Formula  Theory  Remark  Result
Ru(CH3C(CH2)CH3)Cl3 adsorbed on Al-terminated RuAl(100)  r²SCAN+rVV10//rev-vdW-DF2  the same calculation in rev-vdW-DF2 missed its lab check  ΔEf [Ru(s), CH4(g), HCl(g), H2(g) reference] -1.30 eV
Sc(cyclo[C(CH2)CHCHCHCH])(MeCp) adsorbed on Al/Sc-terminated Al3Sc(111)  rev-vdW-DF2  this method missed its lab check  E_f [reference phases: Sc(s), CH4(g), H2(g)] 9.43 eV